Formula & Space group & System & Method & Remark & log₁₀ solubility of S (S/host atomic ratio) at 100 °C & log₁₀ solubility of S (S/host atomic ratio) at 400 °C & log₁₀ solubility of S (S/host atomic ratio) at 800 °C \\
\hline
nickel & Fm$\bar{3}$m & S$_{i}$ center, FM order, P_S$_2$ = 1 bar, formation of compound phases not considered & r2SCAN on rescaled RPBE geometries & not checked against measurements; this functional tends to overestimate metals' moments & -31.2 & -19.7 & -14.2 \\
rhodium silicide & Pnma & S$_{i}$ center, in equilibrium with H$_2$S and H$_2$ at 1 bar each, compound phases excluded & r2SCAN & not checked against measurements & -54.9 & -31.9 & -21.1 \\
iridium oxide & P4$_2$/mnm & S$_{i}$ center, S pushes one O aside and takes its lattice position, H$_2$S/H$_2$ atmosphere at 1 bar of each gas, barring compound formation & RPBE on rescaled r2SCAN geometries & not checked against measurements & -65.7 & -37.8 & -24.8 \\
molybdenum disilicide & I4/mmm & S$_{i}$ center, in equilibrium with H$_2$S and H$_2$ at 1 bar each, compound phases excluded & RPBE on rescaled r2SCAN geometries & not checked against measurements & -90.8 & -51.4 & -33.1 \\
Ru$_2$Al$_3$ & I4/mmm & S$_{i}$ center, in equilibrium with S$_2$ at 1 bar, compound phases excluded & PBEsol on rescaled r2SCAN geometries & not checked against measurements & -21.9 & -14.7 & -11.3 \\
TiAlN$_2$ & I4$_1$/amd & S$_{i}$ center, S pushes one N aside and takes its lattice position, S$_2$ atmosphere at 1 bar, barring compound formation & RPBE on rescaled r2SCAN geometries & not checked against measurements; the small cell strains the interstitial, raising its energy & -77.8 & -45.4 & -30.3 \\